Relaxed structures from a DFT study of one impact of a neutral 50 eV Kr atom on bare Si(100), with buckled dimers (p(2×2)); incident along the normal, on a line that passes 1.79 Å from Si at the top and 0.84 Å from Si 1.4 Å below the top

They can include metastable forms, forms that only their symmetry keeps from distorting, and reference structures, such as a clean host or a free molecule. Many lattices were held, and may come from another functional. Learned potentials proposed many of the starting structures, and made any amorphous part.

A slab after an impact (32 H and 144 Si atoms), relaxed in r2SCAN with the first 64 atoms held:
176
Lattice="10.8715 10.8715 0 -10.8715 10.8715 0 0 0 25.9" pbc="T T F"
H -1.903 3.509 2
H 3.515 3.532 2.007
H -0.791 4.62 2
H 4.622 4.638 2.007
H -4.622 6.233 2.007
H 0.791 6.251 2
H -3.515 7.339 2.007
H 1.903 7.362 2
H -7.338 8.945 2
H 3.533 8.945 2
H -1.92 8.968 2.007
H 8.951 8.968 2.007
H -6.227 10.056 2
H -0.814 10.074 2.007
H 4.644 10.056 2
H 10.057 10.074 2.007
H -10.057 11.669 2.007
H -4.644 11.687 2
H 0.814 11.669 2.007
H 6.227 11.687 2
H -8.951 12.775 2.007
H -3.533 12.798 2
H 1.92 12.775 2.007
H 7.338 12.798 2
H -1.903 14.381 2
H 3.515 14.404 2.007
H -0.791 15.492 2
H 4.621 15.51 2.007
H -4.622 17.105 2.007
H 0.791 17.123 2
H -3.515 18.211 2.007
H 1.903 18.234 2
Si 0 0 2.928
Si -2.718 2.718 2.928
Si 2.718 2.718 2.928
Si -5.436 5.436 2.928
Si 0 5.436 2.928
Si 5.436 5.436 2.928
Si -8.154 8.154 2.928
Si -2.718 8.154 2.928
Si 2.718 8.154 2.928
Si 8.154 8.154 2.928
Si -5.436 10.872 2.928
Si 0 10.872 2.928
Si 5.436 10.872 2.928
Si -2.718 13.589 2.928
Si 2.718 13.589 2.928
Si 0 16.307 2.928
Si -1.359 1.359 4.287
Si -4.077 4.077 4.287
Si 1.359 4.077 4.287
Si -6.795 6.795 4.287
Si -1.359 6.795 4.287
Si 4.077 6.795 4.287
Si -9.513 9.513 4.287
Si -4.077 9.513 4.287
Si 1.359 9.513 4.287
Si 6.795 9.513 4.287
Si -6.795 12.231 4.287
Si -1.359 12.231 4.287
Si 4.077 12.231 4.287
Si -4.077 14.948 4.287
Si 1.359 14.948 4.287
Si -1.359 17.666 4.287
Si -0.001 2.708 5.642
Si -2.719 5.454 5.642
Si 2.712 5.5 5.596
Si 5.453 8.141 5.633
Si -0.077 8.214 5.646
Si -8.171 10.877 5.61
Si 2.747 10.862 5.629
Si 0.037 13.552 5.646
Si 5.442 13.594 5.633
Si -2.682 16.288 5.604
Si 2.727 16.293 5.648
Si 0.016 18.999 5.602
Si -5.437 8.151 5.655
Si -2.725 10.846 5.695
Si 8.152 10.874 5.651
Si -5.511 13.583 5.737
Si 1.373 6.914 6.895
Si -6.866 9.506 6.944
Si -4.03 17.632 6.936
Si -1.404 20.267 6.927
Si -1.331 4.106 6.959
Si -4.098 6.764 7.028
Si 4.145 9.553 6.981
Si -9.613 12.106 6.979
Si 1.436 12.209 7.022
Si 6.83 12.307 7.004
Si -1.342 14.917 6.952
Si 4.093 14.934 7.007
Si 1.338 17.644 6.973
Si 4.021 4.24 7.067
Si -4.126 12.155 7.072
Si -1.461 9.424 7.153
Si 0.289 5.307 8.142
Si 2.791 8.171 8.29
Si 0.086 10.794 8.34
Si 10.747 10.754 8.255
Si 5.494 10.929 8.348
Si -2.712 13.585 8.31
Si -5.298 16.276 8.315
Si 0.022 16.252 8.32
Si -2.709 18.931 8.3
Si 2.653 19.04 8.311
Si -2.722 2.864 8.367
Si -5.54 10.749 8.412
Si 2.813 13.586 8.433
Si 5.395 16.317 8.391
Si -2.924 8.021 8.71
Si 2.331 4.312 8.778
Si 2.048 2.097 8.988
Si 4.256 6.849 9.541
Si 9.442 12.196 9.54
Si -1.071 12.441 9.497
Si 6.907 9.55 9.579
Si -6.619 7.109 9.656
Si 1.585 9.575 9.727
Si 1.609 15.17 9.696
Si -1.429 17.498 9.667
Si 1.255 20.347 9.682
Si -3.98 4.288 9.821
Si -4.907 8.908 9.796
Si 4.309 12.342 9.839
Si -4.056 14.85 9.772
Si -6.893 11.992 9.855
Si -0.329 5.959 10.304
Si -2.666 6.262 10.497
Si 0.303 2.32 10.672
Si -1.841 8.964 10.784
Si 5.592 8.183 10.857
Si 0.244 13.746 10.923
Si -0.11 18.903 10.928
Si 0.37 8.08 11.047
Si 8.221 10.863 10.956
Si 1.321 4.49 11.141
Si 2.928 10.925 11.131
Si -5.41 13.377 11.073
Si 3.016 16.547 11.137
Si -8.127 10.538 11.21
Si -2.048 11.279 11.182
Si -2.736 16.197 11.197
Si 5.693 13.693 11.323
Si 3.34 5.781 11.364
Si -4.849 9.379 12.147
Si -4.1 11.691 12.141
Si 1.324 17.75 12.319
Si -1.419 20.27 12.269
Si 6.812 6.901 12.401
Si 4.241 9.408 12.361
Si -9.566 12.001 12.43
Si 1.38 12.212 12.354
Si -1.301 14.717 12.427
Si -3.006 7.794 12.46
Si -7.225 8.816 12.494
Si -6.595 14.81 12.524
Si 7.179 12.19 12.602
Si 4.3 15.166 12.583
Si -0.781 3.037 12.784
Si 2.108 3.266 13.039
Si 3.221 7.434 13.136
Si 6.337 10.094 13.134
Si -0.59 11.037 13.096
Si 2.279 14.258 13.052
Si 0.927 7.06 13.198
Si -0.838 8.635 13.215
Si -2.287 12.656 13.356
Si 4.968 5.925 13.503
Si 0.536 15.759 13.579
Si -0.064 21.509 13.689
Si 0.49 4.755 13.83
Si 7.89 8.477 13.804
Si 1.728 19.572 14.039
Si 9.031 12.422 14.224
Si 0.267 17.842 14.575
